DFT results

crystal & space group & case & functional & result \\
\hline
rhombohedral InSe & - & Sn substitutional on Se, site 3a, first coordination shell 3 × In, average site–In distance 2.65 Å & HSE06 hybrid DFT & distance between Sn and its nearest neighbor Se in the +2 charge state 2.82 Å; magnitude of the Sn displacement from its lattice site for defect charge +2 2.63 Å \\
MgZn3Se4 & P-43m & Sn on Mg's site, an ordered alloy & r2SCAN meta-GGA & distance between Sn and its nearest neighbor Se in the 0 charge state 2.84 Å; magnitude of the Sn displacement from its lattice site for defect charge 0 0.04 Å \\